Simulation summary

Formula & Symmetry & Case & Method & Remark & m$_{e}$* [m₀] & observed \\
\hline
orthorhombic TiO$_{3}$ & No. 63 & - & DFT-LDA & doubtful & 2.68 & - \\
MgPbP2 & I-42d & - & DFT-LDA & - & 0.05 & - \\
cubic NbCrBa$_{2}$O$_{6}$ & No. 225 & +1.6% strain along [111], no Poisson relaxation & DFT (PBEsol) & not the ground state & 0.57 & - \\
Ba2HfSe4 & I4/mmm & - & DFT (PBEsol) & doubtful & 0.19 & - \\
orthorhombic Zn$_{3}$Cd$_{2}$MgTe$_{6}$ & No. 25 & - & r2SCAN meta-GGA & - & 0.12 & - \\
monoclinic C$_{8}$H$_{8}$BrNO$_{2}$ & No. 4 & strained +2.25% in shear between [100] and [010] & HSE06+D3(BJ) & - & 4.05 & - \\
monoclinic C$_{4}$H$_{6}$N$_{2}$Te$_{3}$ & No. 14 & - & mBEEF & - & 3.05 & - \\
Al5PSb4 & R3m & +1.5% biaxial strain in the (0001) plane & HSE06 hybrid DFT & - & 0.17 & - \\
trigonal CaNaSbCl$_{6}$ & No. 149 & - & HSE06 hybrid DFT & - & 1.13 & - \\
monoclinic Ta$_{2}$S$_{5}$ & No. 15 & - & r2SCAN meta-GGA & - & 0.29 & - \\
C14H12O8S4 & P-1 & at 3 GPa & HSE06+D3(BJ) & doubtful & 3.40 & - \\
triclinic C$_{16}$H$_{12}$N$_{8}$Se$_{2}$ & No. 2 & at 1.5 GPa & rVV10 & doubtful & 5.28 & - \\
tetragonal ScCuBe$_{2}$Te$_{4}$ & No. 121 & - & r2SCAN meta-GGA & - & 0.76 & - \\
monoclinic BiK$_{2}$SbO$_{4}$ & No. 5 & - & DFT-LDA & - & 0.65 & - \\
chalcopyrite AlCuS$_{2}$ & No. 122 & strained +2.25% in shear between [100] and [001] & DFT (PBEsol) & - & 0.20 & unstrained AlCuS2 (I-42d): electron mass 0.12 m_e (single crystal, exciton reflectivity analysis) \\
orthorhombic SnSr$_{4}$GeO$_{8}$ & No. 65 & - & DFT (PBEsol) & - & 0.37 & - \\
cubic BiHgBaNa & No. 216 & +1% isotropic strain within the (111) plane & LMBJ & - & 0.22 & - \\
NiAs-type MgTe & No. 194 & +1.5% isotropic strain within the (0001) plane & DFT (PBEsol) & - & 0.28 & - \\
zircon-type VLaO$_{4}$ & - & - & vdW-DF-cx & - & 1.17 & - \\
tetragonal Ga$_{2}$S$_{3}$ & No. 109 & - & DFT (PBEsol) & - & 0.27 & - \\
demicheleite-(Br) (BiSBr) & - & +2.4% isotropic strain within the (010) plane & GLLB-SC & - & 0.48 & - \\
CAsF5N2OSe2 & P21/c & on the lattice of CAsF5N2OS2 & N12 & - & 4.74 & - \\
BaBi2Sc2S7 & R32 & - & r2SCAN meta-GGA & - & 2.40 & - \\
InAl3SbAs3 & P3m1 & - & r2SCAN meta-GGA & - & 0.12 & - \\